Q: What does ωB97M-V/SMD//B3LYP-D4 give for the aqueous Si–Ge cleavage intermediate of SiH₂(GeH₃)-GeH₃ (cluster model for SiGe) with F⁻ as the attacking species (no further explicit waters, etchant at 1 mol/L, associative path; at this point: adduct)?
A: The Si-Ge WBO (bond to leaving group) is 0.69, the IAO net charge q(Si) of the central atom is 0.69 e, the intrinsic atomic orbital (IAO) charge of the departing germanium is -0.06 e and the WBI(Si–F, new bond) is 0.37.